Simulation summary

With rev-vdW-DF2, we obtain for an ordered monolayer of the carboxylic acid C13H23F3O2 (R-COOH → RCOO* + ½ H2, R = 12,12,12-trifluorododecyl) on adsorbate-free Pt(111) surface (3.75 molecules/nm², 1 per cell) (remark: not checked against measurements) a reaction energy per molecule relative to the uncoated surface and gas-phase molecules (negative = favorable) of -1.24 eV, a grafting energy per unit area from the vapour onto the ungrafted surface (negative = favourable) of -4.7 eV/nm² and a bare-substrate work function of 5.99 eV.

With r²SCAN+rVV10 with PBEsol's Born charges and ε∞, we obtain for perovskite BaTiO₃ with 1 Ba replaced by Sr and 1 Ti by Zr in a supercell of 8 formula units (constant-strain, single-domain values at 0 K for one stress-free quasirandom R3m structure, pseudocubic axes ordered a ≤ b ≤ c) (remark: this method missed its lab check; the cell is polar, so this may be a frozen ferroelectric's response) a differential permittivity along c averaged over fields from −1 to +1 MV/cm of 45.2, a field-induced polarisation along c at 1 MV/cm, stiffer sense of 3.45 μC/cm², a charged energy density at 1 MV/cm along c, in the less polarisable sense of 1.68 J/cm³, an induced polarization at 1 MV/cm in the softer direction along the c axis of 4.37 μC/cm² and a stored energy density at 1 MV/cm along c (softer field polarity) of 2.31 J/cm³.

With rev-vdW-DF2, we obtain for SiCl4 adsorbed on Si-terminated tetragonal WSi2(112) precovered with 7.2 N per nm² (1.24 nm² cell) (remark: this method missed its lab check on clean surfaces; the surface itself rearranges) an adsorbate binding energy (negative = attractive) of -0.52 eV and a change in adsorbate binding energy from the clean surface (positive = weakened, negative = strengthened) of -0.11 eV.

With r²SCAN, we obtain for an In atom (bonded to 4 O and 1 H; to 5 O without the defect; 1.92 Å from the defect) at an O vacancy with one H 3.2 Å away (charge -1; as H on metal; the missing O was bonded to 3 In and 1 Ga; the metals nearest to the vacant site are Zn at 1.4 Å, In at 1.8 Å, In at 2.3 Å, Ga at 3.0 Å and Ga at 3.5 Å) in a-InGaZnO₄ (low density, 5.53 g/cc) (remark: such values missed their lab check, which had only other elements; a learned potential made the glass; metals trap two of the electrons, and in HSE06 such forms are almost never as stable as charge +1; includes a lasting rearrangement of the glass; the sign means little, as η is near 1) a ¹¹⁵In nuclear quadrupole coupling constant (C_Q) of 235 MHz and an asymmetry parameter η of the electric field gradient tensor of 0.92.

With r²SCAN, we obtain for missing O atom near the interface of a Si₂N₂O film on Si(001) (depth 0.3 Å from interface 1 into amorphous Si₂N₂O, site bonded to 2 Si, EF at VBM(Si), relative to gas-phase O₂ molecules) (remark: one site in one model; includes a wider rearrangement of the stack; not checked against measurements) a formation energy of the defect with charge q = 0 of 5.22 eV.

Calculations on Nb on Sn's site next to a vacancy of Sn in rutile SnO2 (P42/mnm) (in the lowest form on its migration path) with HSE06 (remark: not checked against measurements) yield a lowest diagonal component of the elastic dipole tensor in its principal axes, for charge state -3 and a Fermi level at the valence band edge (positive if it swells the crystal) of 5.4 eV, a P2 (principal elastic dipole components ordered P1 ≤ P2 ≤ P3, positive = expansive), q = -3, EF = E_VBM of 10.9 eV and a P_max(q = -3, EF = E_VBM), largest eigenvalue of the elastic dipole tensor (positive = expansion) of 11.9 eV.

Calculations on the reaction Hf* + 4 Cl* + H2O(g) → Hf vacancy + HfCl3(OH)(g) + HCl(g) at a top Hf atom (originally bonded to 4 O and 3 Cl) on chlorinated monoclinic HfO2(-111), with 9.2 Cl per nm² (1.31 nm² cell) with HSE06-D3(BJ)//r²SCAN+rVV10 (remark: r2SCAN+rVV10 missed its lab check on which materials etch; includes the strain of a crowded layer; may include a rearrangement of the surface) yield an overall reaction energy, normalized per atom removed of 2.14 eV.

With r²SCAN, we obtain for layered hexagonal AlN co-doped with 16.7 cat% In and 16.7 cat% Gd, held flat (relaxed lattice parameters and positions (zero stress), one Al₃₂In₈Gd₈N₄₈ SQS, no configurational averaging) (remark: not checked against measurements) an energy difference from the wurtzite phase, E − E_wurtzite of 290.9 meV per formula unit.

With r²SCAN+rVV10//rev-vdW-DF2, we obtain for the reaction HF* → F* + H* on Al/Cu-terminated θ-CuAl2(101) (remark: not checked against measurements) a surface reaction energy ΔE, each adsorbate in its own cell of -1.84 eV.

With PBEsol on r²SCAN geometries, we obtain for substitutional Cr on the Ru site (Cr_{Ru}) in Ru₂Al₃ (No. 139) (chemical potentials bounded by the elemental phases or spontaneous vacancy formation, competing compounds not considered) (remark: not checked against measurements) a solution energy of Cr under Ru-rich conditions, relative to bulk Cr of 1.57 eV and a solution energy of Cr under Al-rich conditions, relative to bulk Cr of -0.11 eV.

Calculations on an O atom (bonded to 2 Ga; 3.20 Å from the defect) at an O vacancy holding two H (charge 0; as two H on metals; the missing O was bonded to 3 Ga; nearest metals Ga at 1.9 Å, Ga at 1.9 Å, Ga at 2.1 Å, Ga at 3.1 Å and Ga at 3.6 Å) in indium gallium oxide (amorphous, 1 In per 5 Ga) with LAK on r²SCAN geometries (remark: such values missed their lab check; a learned potential made the glass) yield a ¹⁷O C_Q of 5.55 MHz.

With r²SCAN on r²SCAN+rVV10 geometries, we obtain for the reaction Ti-O + HCl → Ti-Cl + H-O of one molecule with one Ti-O bond in non-crystalline TiO₂ (min. found across such bonds) (remark: the same calculation in r2SCAN+rVV10 missed its lab check on reaction energies; a learned potential made the glass; the search is unsure in glasses with a metal; the attacked bond doesn't fully break) a ΔE_rxn (vs. free molecule + empty glass, negative = favourable) of -0.19 eV.

Calculations on CH2 adsorbed on Mo(110) precovered with 10.7 F per nm² (1.12 nm² cell) with RPBE//rev-vdW-DF2 (remark: the same calculation in rev-vdW-DF2 missed its lab check on clean surfaces; the layer rearranges into a higher form than its reference, and a lower one may exist; the layer has a lower arrangement that the search missed) yield a formation energy referenced to gas-phase CH₄ and H₂ of 0.94 eV and a change in adsorbate binding energy from the clean surface (positive = weakened, negative = strengthened) of 0.23 eV.

With GGA-PBEsol, we obtain for the band of the skeletal bend at N bonded to two C and Hf (mixed with the skeletal bend at Hf bonded to two N and two O; one mode per cell) at the reacting site before the step (O)2Hf(NEtMe)2* + H2O → (O)2Hf(NEtMe)(OH)* + HNEtMe (earlier: Hf(NEtMe)4 binds at O-H and loses NEtMe as HNEtMe, then the grafted group loses NEtMe as HNEtMe to another O-H) on OH-terminated amorphous SiO₂ (4.1 OH nm⁻²) (slab model with a cell area of 1.5 nm²) (remark: not checked against measurements; one small patch, and a learned potential made the glass; rough, from few k-points) an in-plane IR intensity per cell (x + y) of 5.7 km/mol.

Calculations on V_Si close to the interface of Si grown pseudomorphically on Si₀.₇₅Ge₀.₂₅(001) (7.6 Å deep in Si₀.₇₅Ge₀.₂₅ from interface 1, site coordinated by 1 Ge and 3 Si) with HISS (remark: one site in one model; a broken-symmetry spin state; the same calculation in HSE06 missed its lab check) yield a thermodynamic charge transition level ε(+1/0) referenced to the Si₀.₇₅Ge₀.₂₅ valence band maximum of 0.10 eV and a thermodynamic charge transition level ε(0/-1) referenced to the Si₀.₇₅Ge₀.₂₅ valence band maximum of 0.72 eV.

With rev-vdW-DF2, we obtain for dicobalt hexacarbonyl tert-butylacetylene (CCTBA) on bare titanium (0001) (intact molecule, surface coverage 0.84 nm^-2) (remark: the same calculation in r2SCAN+rVV10 missed its lab check; the program warned about an electronic state; partly dissociated, with a bond stretched by over 18%; at best metastable, as a reacted form is lower in r2SCAN+rVV10) an electronic adsorption energy ΔE_ads, exothermic negative of -13.75 eV.